DFT results

orthorhombic SrMg2Ti2O7 (No. 44), neutral point defect Va_O (next to 1 Mg and 2 Ti), 24-atom host supercell; DFT-PBEsol (remark: doubtful: the moment doesn't fit the electron count, so bands are partly filled on this k-mesh); total magnetization of the cell 1.875 Bohr magnetons; maximum site-projected spin moment 0.296 Bohr magnetons
P2WO8, point defect Si_P in a sheet, substitution level 1/6; DFT (r2SCAN); lattice parameter a 5.164 Å; thickness t measured between outermost atomic centres 6.556 Å; mean distance between the dopant and its 4 nearest neighbours 1.623 Å; per-atom area change ΔA/A0 1.095 %
orthorhombic YMoO3 (No. 62), (100) surface, 11.8 Å thick; DFT-PBEsol (remark: not the ground state; doubtful: the cells may be in different spin or electronic states, so their differences needn't come from the stated change); density of states N(E) averaged over approximately EF ± 0.2 eV 0.519 states/eV per atom; maximum site-projected spin moment 0.000 Bohr magnetons
trigonal AgCu3Al6 (No. 156), point defect Hg_Al (site 2 of 6), substitution level 1/18; DFT (LDA); density of states N(E) averaged over approximately EF ± 0.4 eV 0.298 states/eV per atom
GaBNP (P3m1), (11-20) surface, 7.9 Å film; hybrid DFT (HSE06); computed VBM–CBM gap 2.18 eV
monoclinic PtCuAg4 (No. 12); EAM (force field); Hill-averaged shear modulus GH 42.69 GPa; Hill-averaged Young's modulus 116.1 GPa; highest Γ-point phonon frequency of the simulation cell 197.6 cm⁻¹; mixing enthalpy with respect to C2/m PtCu5 and C2/m PtAg5 48.39 meV atom⁻¹; Poisson's ratio (Voigt–Reuss–Hill average) 0.360; polycrystalline longitudinal elastic wave velocity vl 3.989 km/s
baria, (10-10)-oriented film, slab thickness of about 8 Å; DFT-PBEsol; electron affinity (EA) 1.13 eV
hexagonal Mn6Ge2P (No. 189), (10-10) surface, 21.9 Å thick; DFT (LDA) (remark: doubtful: the result may owe much to the strain of another method's geometry); density of states N(E) averaged over approximately EF ± 0.2 eV 0.886 states/eV per atom; spin polarization around the Fermi energy -33.74 %; maximum site-projected spin moment 3.500 Bohr magnetons
orthorhombic Mn3Al2B2 (No. 65), (100) surface, 5.7 Å thick; hybrid DFT (HSE06); computed VBM–CBM gap 0.00 eV
cubic Mn3Pt (No. 221), (311) surface, 4.3 Å thick; DFT-PBEsol (remark: doubtful); density of states N(E) averaged over approximately EF ± 0.2 eV 0.934 states/eV per atom; spin polarization around the Fermi energy -9.52 %; maximum site-projected spin moment 3.416 Bohr magnetons
tetragonal PtPd3 (No. 139), (100) surface, 3.9 Å thick; hybrid DFT (HSE06); work function Φ 5.11 eV
rhombohedral Y2Sc2GaN5 (No. 160), neutral point defect Va_Y (site 2 of 2), 30-atom cell, chemical potentials of the pure elements; r2SCAN+D3(BJ); formation energy 9.39 eV
tetragonal CaAuF4 (No. 140), neutral point defect Ca_Au, 24-atom cell, chemical potentials of the pure elements; DFT (r2SCAN); formation energy -9.48 eV
tetragonal Ni7GaAs2 (No. 139), point defect Si_As, substitution level 1/10; DFT (r2SCAN); density of states N(E) averaged over approximately EF ± 0.4 eV 0.555 states/eV per atom
rhombohedral ordered AlAs0.6Sb0.4 (No. 160), (11-20) surface, 8.3 Å thick; DFT (LDA); valence band maximum below the vacuum level 5.30 eV
trigonal MnNiS2O8 (No. 164); TASK; net spin moment 0.58 μB per atom
HfZrTiTe6 (Cm), sheet, 1 layer; HSE06+D3(BJ) (remark: doubtful: it includes the strain energy of another functional's geometry); formation energy from the elements -0.72 eV atom⁻¹
dehydroxylated pyrophyllite (Al2Si4O11) (No. 2), two-dimensional crystal, 1 monolayer; MACE-MPA-0+D3(BJ) (machine-learned potential); cleaving energy 0.23 J/m2
trigonal tantalum disilicide (No. 153), neutral point defect Va_Ta, 27-site supercell, μ_Ta at the Ta-rich limit; DFT (r2SCAN); formation energy 3.68 eV
monoclinic ordered GaSe0.5S0.5 (No. 8), two-dimensional crystal, 1 monolayer; vdW-DF-cx; computed lowest direct band-gap energy E_dir 2.420 eV
tetragonal Pb3Sn2S4Se (No. 107), (100) surface, 8.3 Å thick; HISS (remark: doubtful: it includes the strain energy of another functional's geometry); surface energy 0.11 J/m2
hexagonal Mg2RuSn (No. 194), neutral point defect Sn_Mg, 32-atom host supercell; DFT (r2SCAN); mean radial shift ⟨Δr⟩ of the defect's first neighbours (negative if inward) 0.013 Å; maximum host-atom displacement Δr_max 0.127 Å
monoclinic YbH2O2Cl (No. 11), point defect F_Cl, substitution level 1/4; hybrid DFT (HSE06); density of states N(E) averaged over approximately EF ± 0.4 eV 0.372 states/eV per atom
trigonal HgSbP (No. 156), point defect Ge_Sb, substitution level 1/9; MS0; density of states N(E) averaged over approximately EF ± 0.4 eV 0.300 states/eV per atom
TiSnS3Se, neutral point defect Va_Se (next to 2 Sn and 1 Ti) in a sheet, 36-atom host supercell; hybrid DFT (HSE06); thickness t measured between outermost atomic centres 3.155 Å; mean radial shift ⟨Δr⟩ of the defect's first neighbours (negative if inward) 0.262 Å; maximum host-atom displacement Δr_max 0.293 Å
tetragonal Nb5Ru (No. 123), (110) surface, 6.8 Å thick; r2SCAN+D3(BJ); density of states N(E) averaged over approximately EF ± 0.2 eV 1.138 states/eV per atom
AlB2-type HfB2 (P6/mmm), Mo substituting for Hf, 1 in 8; MS-PBEl; density of states N(E) averaged over approximately EF ± 0.4 eV 0.158 states/eV per atom
tetragonal BaNaSF (No. 129); HSE06+BSE; refractive index at 589 nm including excitonic effects 2.107
rhombohedral Zn7S3Se4 (No. 160), point defect Bi_Se (site 2 of 4), substitution level 1/12; r2SCAN+rVV10; substitution energy 3.34 eV
Ba2HfSe4 (I4/mmm); r2SCAN+D3(BJ); V/N 30.8 Å3/atom
α-VIr (No. 65), (100) surface, 8.6 Å thick; DFT (r2SCAN); work function Φ 4.66 eV
hexagonal platinum (No. 194), (10-10) surface, 9.5 Å thick; hybrid DFT (HSE06); density of states N(E) averaged over approximately EF ± 0.4 eV 0.886 states/eV per atom